crystal & symmetry & case & functional & remark & result \\
\hline
CsKReBr6 & F-43m & - & DFT-PBEsol & not the ground state & polycrystalline Poisson's ratio ν (Hill average) 0.274; longitudinal sound velocity v$_l$ (polycrystalline) 2.107 km/s; aggregate shear-wave velocity V$_S$ 1.175 km/s; Θ$_D$ (elastic) 122.6 K \\
UNi5 & F-43m & +1% biaxial strain in the (001) plane & DFT-PBEsol & - & strain energy E$_s$ 2.149 meV per atom; mean biaxial stress (tension positive) 2.771 GPa \\
ruthenium palladium nickel silicide (RuPd$_2$NiSi$_4$) & Pm & uniaxial [010] strain of +0.5% & DFT (r2SCAN) & - & mean density of states in a window of roughly ±0.2 eV centred on E$_F$ 0.220 states/eV per atom; strain energy E$_s$ 0.150 meV per atom; uniaxial stress (tension positive) 0.583 GPa \\
TlInCl6 & C2 & - & HSE06+D3 & - & distance from chlorine to the closest atom in its first coordination shell 2.531 Å; distance from Cl to its farthest first-shell neighbor 2.600 Å \\
LiTiNO & Pmmn & - & DFT-PBEsol & - & formation enthalpy -2.15 eV atom⁻¹ \\
V3Cr3Ge2 & R32 & -0.8% biaxial strain in the (0001) plane & DFT (r2SCAN) & - & ε$_⊥$ (normal to the (0001) plane) 0.632 % \\
strontium calcium copper oxide (SrCaCu$_4$O$_6$) & Pmm2 & - & GAM & doubtful: it includes the strain energy of another functional's geometry & formation enthalpy -1.03 eV atom⁻¹ \\
CdAg$_2$GeSSe$_3$ & Cm & - & PET-OMAD-S+D3(BJ) (machine-learned potential) & - & bulk modulus B 57 GPa \\